| Formula | Case | Theory | Remark | ⁶⁷Zn quadrupole coupling constant (C_Q) [MHz] |
|---|---|---|---|---|
| amorphous InGaZnO4 of low density (4.75 g/cm³) | Zn atom (bonded to 4 O; 2.60 Å from the defect) at interstitial H (charge +1; as a hydroxyl; nearest metals Zn at 2.6 Å, Zn at 2.6 Å and In at 3.1 Å) | LAK on r2SCAN geometries | such values missed their lab check; a learned potential made the glass; the sign means little, as η is near 1 | 15.4 |